First-principles data

At the r2SCAN+rVV10 level, the reaction N-H* + SiPh(OMe)3 → N-SiPh(OMe)2* + MeOH (first ligand exchange) on beta-Si3N4 (0001) surface, 6.0 NH2/nm² + 6.0 NH/nm² (1.50 nm² cell) shows a length of the newly formed Si-N bond in the product of 1.68 Å.

At the r2SCAN+rVV10 level, the reaction OH* + aniline → NHPh* + H2O on methylated amorphous SiO2 (a model of SiOCH), with 2.8 Si-CH3 and 1.4 OH per nm² (1.45 nm² cell) (remark: one patch of a glass that a learned potential made; the slab may have a lower form) shows a Si–N bond length of the newly formed bond in the product of 1.70 Å.